{"formula": "MgZn3S4", "sg": "Cm", "case": "(010) surface, 7.7 Å film", "xc": "r²SCAN+D3(BJ)", "electron affinity (EA) [eV]": 3.19}
{"formula": "Sc2InAl2N5", "sg": "Imm2", "case": "(010) surface, 4.4 Å film", "xc": "DFT-PBEsol", "electron affinity (EA) [eV]": 2.50}
{"formula": "Fe4 Ni1 Pt3(1 1 0)", "sg": "#123", "case": "slab thickness = 9.4 Å", "xc": "DFT (r2SCAN)", "net magnetic moment μ [μB/atom]": 1.82}
{"formula": "In6 Pt7 Rh1 Sc2", "sg": "#6", "xc": "PET-OMat-S (machine-learned potential)", "formation energy per atom [eV/atom]": -0.64}
{"formula": "Cd1 Hg4 S1 Se4(0 1 0)", "sg": "#44", "case": "slab thickness = 6.5 Å", "xc": "hybrid DFT (HSE06)", "electron affinity (EA) [eV]": 4.40}
{"formula": "ScAgH4Cr2O10", "sg": "P-1", "case": "neutral H interstitial, 36-atom cell", "xc": "PBEsol+U", "net magnetic moment of the simulation cell (spin only) [Bohr magnetons]": 0.999}
{"formula": "Sb1 Sc1 Se2 Te1", "sg": "#1", "case": "Cl_Te defect (next to 2 Sb and 1 Sc), 1/6 substitution", "xc": "r²SCAN+D3(BJ)", "lattice constant a [Å]": 3.920, "lattice constant b [Å]": 7.217, "c-axis lattice parameter [Å]": 10.17, "⟨d⟩ from the doped site to its 3 NNs [Å]": 2.888, "relative change in volume per atom [%]": -0.937}
{"formula": "La2IrGe3", "sg": "P6/mmm", "case": "Ru substituting for Ir, 1 in 4", "xc": "DFT-PBEsol", "average DOS within approximately ±0.4 eV of the Fermi level [states/eV per atom]": 0.478}
{"formula": "Pt2TeSCl4", "sg": "P1", "xc": "rev-vdW-DF2", "V/N [Å^3/atom]": 23.5}
{"formula": "As1 Bi1 Ga2(1 1 0)", "sg": "#122", "case": "slab thickness = 14.9 Å", "xc": "hybrid DFT (HSE06)", "IP [eV]": 4.68}
{"formula": "Hg1 Mg1 Te3 Zn1", "sg": "#8", "xc": "r²SCAN+D4", "me* [m₀]": 0.11}
{"formula": "Cu1 Nb1 Se2(11-20)", "sg": "#186", "case": "slab thickness = 8.8 Å", "xc": "BEEF-vdW", "IP [eV]": 4.65}
{"formula": "Ba1 Ga1 Li1 P2", "sg": "#12", "xc": "hybrid DFT (HSE06)", "calculated bandgap [eV]": 1.17}
{"formula": "Ca1 Cu1 O2", "sg": "#123", "case": "Ru_Cu defect, 1/8 substitution", "xc": "DFT (r2SCAN)", "remark": "doubtful: the cells may be in different spin or electronic states, so their differences needn't come from the stated change", "substitutional energy [eV]": 0.16}
{"formula": "Br2 Cl4 Pd1 Tl2", "sg": "#139", "xc": "SG4", "remark": "doubtful: it includes the strain energy of another functional's geometry", "formation energy per atom [eV/atom]": -0.65}
{"formula": "Ag4 Se5 Te1(1 1 0)", "sg": "#87", "case": "slab thickness = 12.3 Å", "xc": "optB88-vdW", "average DOS within approximately ±0.2 eV of the Fermi level [states/eV per atom]": 0.511}